Computed values

DFT (PBE) predicts that a Si atom occupying a Ge lattice site (Si(Ge)) in a sheet of Al2PbGeI2 (1-in-4 replacement) (remark: doubtful) has a substitution energy of 0.3 eV.

r²SCAN+rVV10 predicts that a Ta atom occupying a Nb lattice site (Ta(Nb)) in WNbS3Te (P3m1, No. 156) (1-in-4 replacement) (remark: doubtful: it includes the strain energy of another functional's geometry) has a substitution energy of 0.1 eV.

DFT (PBE) gives a Sn atom occupying a P lattice site (Sn(P)) in indium monophosphide (Imm2, No. 44) (-1.2% (110) epitaxial strain, dopant fraction 1/16) (remark: doubtful) a substitution energy of 1.8 eV.

r2SCAN meta-GGA predicts that a Ga atom occupying a Sn lattice site (Ga(Sn)) in ordered Sn0.25Si0.75C (P-43m, No. 215) (1-in-8 replacement) (remark: doubtful) has a substitution energy of -0.2 eV.

MACE-MPA-0 (machine-learned potential) gives Zn substituting for Co in Co2NiSi6 (P-3m1) (1 in 8) a substitution energy of 3.4 eV.

DFT (PBE) predicts that a La atom occupying a Ba lattice site (La(Ba)) (site 2 of 2) in Ba3P4 (Cc, No. 9) (1-in-12 replacement) has a substitution energy of -0.1 eV.

SevenNet-l3i5+D3(BJ) (machine-learned potential) predicts that Si substituting for Al in In2AlN3 (P3m1) (1 in 4) has a substitution energy of 0.8 eV.

DFT (PBE) predicts that a N atom occupying an O lattice site (N(O)) in lithium indate (R-3m, No. 166) (1-in-14 replacement) (remark: doubtful: it includes the strain energy of another functional's geometry) has a substitution energy of 4.8 eV.

r2SCAN meta-GGA gives a Re atom occupying a Mo lattice site (Re(Mo)) in WMoGeSi3 (P4mm, No. 99) (1-in-4 replacement) a substitution energy of 0.6 eV.

r²SCAN+D3(BJ)-ATM predicts that a N atom occupying an O lattice site (N(O)) (site 2 of 2) in Mg2TiGeO6 (R3, No. 146) (1-in-24 replacement) (remark: doubtful: it includes the strain energy of another functional's geometry) has a substitution energy of 5.3 eV.

PET-OMat-S (machine-learned potential) predicts that a Cu atom occupying a Pt lattice site (Cu(Pt)) in L12-ordered Fe3Pt (1-in-8 replacement) has a substitution energy of 0.9 eV.

DFT (PBEsol) gives a B atom occupying a Si lattice site (B(Si)) (site 1 of 3) in ordered Ge1.5Si1.5N4 (Pm, No. 6) (1-in-6 replacement) a substitution energy of 3.1 eV.

MACE-MPA-0 (machine-learned potential) gives a Sb atom occupying a S lattice site (Sb(S)) in mercury(II) sulfide (P3_221, No. 154) (1-in-12 replacement) a substitution energy of 0.8 eV.

DFT-LDA gives a Si atom occupying an As lattice site (Si(As)) in CuAu-ordered Ga0.5Al0.5As (1-in-16 replacement) (remark: doubtful) a substitution energy of 1.7 eV.

DFT (PBEsol) predicts that Br substituting for S (3-fold site) in a sheet of Bi2S3 (1 in 18) (remark: doubtful) has a substitution energy of -0.1 eV.

MACE-MPA-0 (machine-learned potential) predicts that a Te atom occupying a Se lattice site (Te(Se)) in Pb3S2Se (P-3m1, No. 164) (1-in-4 replacement) has a substitution energy of 0.5 eV.

r²SCAN+rVV10 gives a P atom occupying a N lattice site (P(N)) (site 1 of 2) in Hf4CN3 (R-3m, No. 166) (1-in-12 replacement) (remark: doubtful: it includes the strain energy of another functional's geometry) a substitution energy of 3.5 eV.

DFT (PBEsol) gives an In atom occupying an Ag lattice site (In(Ag)) in La2AuAgSb4 (P-4m2, No. 115) (1-in-4 replacement) (remark: doubtful) a substitution energy of 0.3 eV.

DFT (PBE) gives a Sr atom occupying a Cs lattice site (Sr(Cs)) in ordered Cs0.5K0.5F (P4/mmm, No. 123) (1-in-8 replacement) a substitution energy of -0.4 eV.

r²SCAN+D3(BJ) predicts that a Zn atom occupying a Cu lattice site (Zn(Cu)) (site 1 of 2) in Cu4InGa3O8 (P2/m, No. 10) (1-in-8 replacement) has a substitution energy of 0.4 eV.

PET-MAD-S 1.6+D3(BJ) (machine-learned potential) gives an As atom occupying a Se lattice site (As(Se)) (site 7 of 7) in ordered MoS0.25Se1.75 (P3m1, No. 156) (1-in-21 replacement) a substitution energy of 1.0 eV.

r²SCAN+D3(BJ) gives an O atom occupying a F lattice site (O(F)) in lithium fluoride (1-in-27 replacement) a substitution energy of 5.0 eV.

PBE+D3(BJ) gives Sn substituting for Al in T2-MgAl2C2 (P-3m1) (1 in 12) (remark: doubtful: it includes the strain energy of another functional's geometry) a substitution energy of 4.2 eV.

DFT-LDA gives a Pb atom occupying a Bi lattice site (Pb(Bi)) in Ag3Bi (Pm-3m, No. 221) (1-in-8 replacement) a substitution energy of 0.0 eV.

PET-OMAD-S (machine-learned potential) gives a Ga atom occupying a Hg lattice site (Ga(Hg)) in Ba2CuHgS4 (P4/mmm, No. 123) (1-in-4 replacement) a substitution energy of 0.4 eV.

DFT (PBEsol) predicts that a C atom occupying a N lattice site (C(N)) (next to 3 La and 3 Y) in LaY2N3 (P-3m1, No. 164) (1-in-12 replacement) has a substitution energy of 4.1 eV.

DFT (PBE) gives a Ni atom occupying a Rh lattice site (Ni(Rh)) in RhCoAl2 (P4/mmm, No. 123) (1-in-8 replacement) a substitution energy of 0.9 eV.

rev-vdW-DF2 predicts that an In atom occupying a W lattice site (In(W)) in NbWS2Te2 (P-6m2, No. 187) (1-in-4 replacement) has a substitution energy of 3.3 eV.

PBE+rVV10L gives a vanadium atom occupying a Nb lattice site in Ti2NbN3 (I4/mmm, No. 139) (1-in-5 replacement) (remark: doubtful: it includes the strain energy of another functional's geometry) a substitution energy of 0.0 eV.

DFT (PBE) predicts that a Sn atom occupying a Pd lattice site (Sn(Pd)) (site 4 of 4) in Ba2Pd7Hg3O14 (C2/m, No. 12) (1-in-7 replacement) has a substitution energy of -1.0 eV.

revTPSS predicts that a Sn atom occupying a Ge lattice site (Sn(Ge)) in NaLiGeTeO6 (R3, No. 146) (1-in-4 replacement) (remark: doubtful: it includes the strain energy of another functional's geometry) has a substitution energy of 0.5 eV.

r2SCAN meta-GGA gives a Sn atom occupying an In lattice site (Sn(In)) in InGaAl2N4 (P-42m, No. 111) (1-in-4 replacement) (remark: doubtful: it includes the strain energy of another functional's geometry) a substitution energy of 1.7 eV.